Simulation summary

Crystal, Case, Functional, Remark, Result
Ge-doped antipolar orthorhombic Pbca Hf0.5Zr0.5O2 with 6.25% of the cation sites occupied by Ge, "clamped to the polar phase's (111) plane at -1% biaxial strain, in its own lowest orientation, one quasi-random Hf15Zr15Ge2O64 cell", r2SCAN+rVV10, -, mean Bader charge of Ge 2.50 e; mean Bader charge of Hf 2.73 e; mean Bader charge of Zr 2.69 e; mean Bader charge of O -1.35 e
"orthorhombic Pca2₁ ZrO2 with Ge on 6.25% of cation sites, the dopants ordered in consecutive neighbouring cation planes perpendicular to the polar phase's b axis", "stress-free, Zr30Ge2O64 cell", r2SCAN+rVV10, -, mean Bader charge of Ge 2.50 e; mean Bader charge of Zr 2.69 e; mean Bader charge of O -1.34 e
monoclinic P21/c phase of ZrO2 with 3.12 cat.% Ge and an uncompensated O-vacancy site fraction of 3.12%, "stress-free, one quasi-random Zr31GeO62 cell", r2SCAN+rVV10, -, mean Bader charge of Ge 0.49 e; mean Bader charge of Zr 2.67 e; mean Bader charge of O -1.34 e
ZrO2 with the monoclinic P21/c structure and 9.38% cationic substitution by Ge, "stress-free, one quasi-random Zr29Ge3O64 cell", r2SCAN+rVV10, -, mean Bader charge of Ge 2.52 e; mean Bader charge of Zr 2.68 e; mean Bader charge of O -1.33 e
tetragonal (P42/nmc) ZrO2 with Ge on 12.5% of the cation sites, "stress-free, one quasi-random Zr28Ge4O64 cell", r2SCAN+rVV10, "the tetragonal cell is distorted, and is tetragonal only on average", mean Bader charge of Ge 2.52 e; mean Bader charge of Zr 2.69 e; mean Bader charge of O -1.34 e